Calculated properties

Measurements on InGaZnO4 (R-3m) find a density of 6.1 g/cm³ (single crystal, epitaxial film, X-ray reflectivity). DFT-r2SCAN gives IGZO (R3m) (-1.5% uniaxial strain along [11-20]) an a-axis lattice constant of 3.314 angstrom, a c lattice constant of 25.87 angstrom, a ρ of 6.425 g cm⁻³, an average nearest-neighbor distance of 1.978 angstrom, a smallest first-neighbour distance of oxygen of 1.901 angstrom and a maximum distance from O to its first-shell neighbors of 2.199 angstrom. PET-OMat-S (machine-learned potential) predicts that GaAlNAs (P-4m2) has a bulk modulus B0 of 98 GPa. DFT-PBEsol gives F6MoNaTl2 (Fm-3m) (+1% biaxial strain in the (111) plane) (remark: without LO-TO splitting) a top zone-centre optical mode of 522 cm-1. DFT-PBEsol predicts that F7InLuSc (Amm2) has a V/N of 15.2 A^3/atom.